Simulation summary

Calculations on ZrMg2S3O (Cm, #8) with r2SCAN+D3(BJ) yield a frequency of the lowest Γ-point optical mode (negative values denote imaginary frequencies) of 100.0 cm^-1, an orientationally averaged electronic relative permittivity εr,∞ of 4.789 and a direction-averaged n(0) of 2.188.
Calculations on PbCl2-type stannous chloride with rVV10 yield a frequency of the lowest Γ-point optical mode (negative values denote imaginary frequencies) of 25.51 cm^-1.
Calculations on Ga2BN2P (Imm2, #44) with PBEsol yield a frequency of the lowest Γ-point optical mode (negative values denote imaginary frequencies) of 167.7 cm^-1, a lattice thermal conductivity at 300 K, averaged over x, y and z of 77.49 W/(m·K) and an orientation-averaged phonon thermal conductivity at 300 K for isotopically pure material of 82.82 W/(m·K).
Calculations on ZnPt2TiLa (I-4m2, #119) with SevenNet-l3i5 (machine-learned potential) yield a frequency of the lowest Γ-point optical mode (negative values denote imaginary frequencies) of 51.99 cm^-1.
Calculations on AlMgCa (P4/nmm, #129) (2 GPa) with HSE06 yield a frequency of the lowest Γ-point optical mode (negative values denote imaginary frequencies) of 123.3 cm^-1.
Calculations on In6As5N (P31m, #157) ((10-10) biaxial strain, ε = -1%) with PBEsol yield a frequency of the lowest Γ-point optical mode (negative values denote imaginary frequencies) of 40.01 cm^-1.
Calculations on Ru2YSiP (I4mm, #107) (at the lattice parameters of YFe2SiP) with r2SCAN yield a frequency of the lowest Γ-point optical mode (negative values denote imaginary frequencies) of 182.4 cm^-1.
Calculations on RhPd3 (Pm-3m, #221) with MACE-MPA-0 (machine-learned potential) yield a frequency of the lowest Γ-point optical mode (negative values denote imaginary frequencies) of 131.3 cm^-1.
With PBEsol, we obtain for AlPTe3Se (P1, #1) a frequency of the lowest Γ-point optical mode (negative values denote imaginary frequencies) of 38.32 cm^-1.
With PET-MAD-S 1.6 (machine-learned potential), we obtain for Ag2MgSiSe4 (I-42m, #121) (+3% axial strain in the [001] direction) a frequency of the lowest Γ-point optical mode (negative values denote imaginary frequencies) of 43.85 cm^-1.
With PBEsol, we obtain for Rh4ZrHfMg2 (P4/mmm, #123) a frequency of the lowest Γ-point optical mode (negative values denote imaginary frequencies) of 108.7 cm^-1, a phonon resistivity ρph perpendicular to c at T = 300 K of 11.50 micro-ohm cm, a 300 K lattice-scattering resistivity along c of 11.10 micro-ohm cm, an EPC constant λ of 0.120 and a conduction-electron mean free path at 300 K of 22.67 nm.
With LDA, we obtain for IrRbS2 (P-3m1, #164) a frequency of the lowest Γ-point optical mode (negative values denote imaginary frequencies) of 75.10 cm^-1.
With r2SCAN, we obtain for CdBeSSe (Pmn21) (+0.8% biaxial strain in the (001) plane) a frequency of the lowest Γ-point optical mode (negative values denote imaginary frequencies) of 47.65 cm^-1, an orientationally averaged electronic relative permittivity εr,∞ of 5.621 and a direction-averaged n(0) of 2.371.
Calculations on SnGeO4 (I-4m2, #119) with r2SCAN yield a frequency of the lowest Γ-point optical mode (negative values denote imaginary frequencies) of 149.1 cm^-1.
With vdW-DF3-opt1, we obtain for Ga3InTe2S2 (P3m1, #156) a frequency of the lowest Γ-point optical mode (negative values denote imaginary frequencies) of 20.51 cm^-1.
Calculations on Cd2Sr2SiGe (P4mm, #99) (at the lattice parameters of Sr2Mg2SiGe) with PBEsol yield a frequency of the lowest Γ-point optical mode (negative values denote imaginary frequencies) of 83.49 cm^-1.
With PET-OMAD-S+D3(BJ) (machine-learned potential), we obtain for alpha-CF4 (C2/c) (at 2 GPa) a frequency of the lowest Γ-point optical mode (negative values denote imaginary frequencies) of 52.13 cm^-1.
With SevenNet-0 (machine-learned potential), we obtain for SrClBr (R-3m, #166) a frequency of the lowest Γ-point optical mode (negative values denote imaginary frequencies) of 58.32 cm^-1.
With PET-OMAD-S (machine-learned potential), we obtain for Ga4PSb3 (R3m) a frequency of the lowest Γ-point optical mode (negative values denote imaginary frequencies) of 35.80 cm^-1.
With PET-OMAD-S (machine-learned potential), we obtain for AlGa4As5 (I-4, #82) a frequency of the lowest Γ-point optical mode (negative values denote imaginary frequencies) of 82.87 cm^-1.
With PBEsol, we obtain for In2CdTi2Zr (I4/mmm, #139) (at the lattice parameters of ZrTi2ZnIn2) a frequency of the lowest Γ-point optical mode (negative values denote imaginary frequencies) of 85.03 cm^-1.
With MEAM (force field), we obtain for omega-phase titanium (-1.5% axial strain in the [0001] direction) a frequency of the lowest Γ-point optical mode (negative values denote imaginary frequencies) of 73.33 cm^-1.
Calculations on In2BAl2Sb5 (Imm2) with r2SCAN yield a frequency of the lowest Γ-point optical mode (negative values denote imaginary frequencies) of 42.60 cm^-1.
Calculations on LaPdSi (P-6m2) with vdW-DF-cx (remark: doubtful: it relaxed to a cell whose proportions differ from the given one's by over 8%) yield a frequency of the lowest Γ-point optical mode (negative values denote imaginary frequencies) of 109.6 cm^-1.